Task: estimate the r²SCAN+rVV10 result for Nb3InBi (I4mm).
Answer: atomic volume 22.2 Å3/atom